First-principles data

Q: What does r2SCAN+rVV10 give for a neutral chromium monovacancy ($\mathrm{V_{Cr}}$) in RhCrHf$_2$ [P4/mmm, no. 123] (pure-element reservoirs, 32-atom supercell)?
A: The energy of formation is 1.3 eV.

Task: estimate the DFT (r2SCAN) result for a neutral bromine monovacancy ($\mathrm{V_{Br}}$) (site 1 of 2) in AgNa$_2$SbBr$_6$ [R3, no. 146] (supercell size: 40 atoms).
Answer: net magnetic moment of the simulation cell (spin only) 1 μB and highest spin magnetic moment among all atomic sites 0.429 μB

Task: estimate the MACE-MPA-0 (machine-learned potential) result for molybdenum triselenide [Cmcm, no. 63] (remark: doubtful: it includes the strain energy of another functional's geometry).
Answer: ΔE$_f$ 0.0 eV/atom

Task: estimate the hybrid DFT (HSE06) result for Al$_2$TeS [P4/mmm, no. 123].
Answer: calculated bandgap 0.0 eV